Compound, Space group, System, Theory, Remark, Result
dreyerite (BiVO4), -, "+4.5% uniaxial strain along [001], other dimensions held", PET-OMAD-S (machine-learned potential), -, energy difference ΔE with respect to the unstrained lattice 21.01 meV per atom; longitudinal stress in uniaxial tension (+) or compression (−) 9.784 GPa
LiTiPtGa, "F-43m, #216", -, DFT-PBEsol, doubtful, hole effective mass (harmonic mean over directions) 1.063 mₑ
Hf2Zr2C, P-3m1, -, SevenNet-l3i5 (machine-learned potential), -, bulk modulus B_0 100 GPa
La8AgAuAl2, "I4/mmm, #139", -, r²SCAN+SOC, -, volume per atom 30 Å³ per atom
MoP, Cmcm, -, hybrid DFT (HSE06), -, density of electronic states g(E) within roughly 0.2 eV on either side of the Fermi level 0.437 states/eV per atom; average Fermi velocity 6.306 10⁵ m/s
Mg2CdZnSe4, "P-42m, #111", -, DFT (r2SCAN), -, formation enthalpy -1.1 eV/atom
chalcopyrite BeSiN2, "I-42d, #122", at 2.5 GPa, DFT-PBEsol, without LO-TO splitting, highest optical phonon frequency at Γ 890 1/cm
Lu4S4TeSe, "C2/m, #12", -, MACE-MPA-0+D3(BJ) (machine-learned potential), -, Voigt–Reuss–Hill shear modulus 30.99 GPa; VRH Young's modulus 76.54 GPa; highest Γ-point phonon frequency of the simulation cell 321.6 1/cm; Poisson's ratio (Voigt–Reuss–Hill average) 0.235; longitudinal sound speed in the polycrystalline material 3.638 km s⁻¹; transverse acoustic velocity v_T in polycrystalline form 2.142 km s⁻¹
AuLaO2, R-3m, -, WC, -, computed minimum direct band gap 2.561 eV
Ga2AlNP2, "I-4m2, #119", +3% uniaxial strain along [001], PBEsol+D3(BJ), -, computed energy band gap 0.4 eV
MgBe2ZnS4, "P-42m, #111", -, DFT-PBEsol, -, bulk modulus B_0 80 GPa
Ti3NbAl2N2, "P3m1, #156", -, DFT-PBEsol, -, volume per atom 13 Å³ per atom